Calculated properties

Crystal & Symmetry & Case & Functional & E_form [eV] \\
\hline
Ba₂PdAuAl₄ & Amm2, #38 & neutral missing Ba atom (19-fold site), supercell size: 32 atoms, reference: pure elements & DFT-r2SCAN & 2.46 \\
ZrPd₆Bi & P4/mmm, #123 & neutral Pd-on-Bi antisite defect, supercell size: 32 atoms, reference: pure elements & DFT-r2SCAN & 0.01 \\